Calculated properties

Q: What does DFT (PBEsol) give for zinc-blende SnGe?
A: The V/N is 28.6 Å3/atom.

Q: What does PET-OMAD-S (machine-learned potential) give for ScNbAs (P4/nmm, No. 129)?
A: The V/N is 18.0 Å3/atom.